Crystal & System & Functional & Remark & C_Q (e²qQ/h) of ⁷¹Ga [MHz] & Asymmetry ηQ of the quadrupole coupling tensor \\
\hline
amorphous-phase InGaZnO4 & Ga atom (neighbours O at 1.95, 1.97, 2.05, 2.07 and 2.07 Å; H at 1.70 Å; nearest metal Ga at 3.02 Å; 1.7 Å from the defect) at interstitial H (charge -1; as H on metal; nearest metals Ga at 1.7 Å, Zn at 1.8 Å, Ga at 2.9 Å, Zn at 2.9 Å and Ga at 3.2 Å) & LAK on r2SCAN geometries & such values missed their lab check; a learned potential made the glass; usually not the lowest form at this charge & 7.6 & 0.54 \\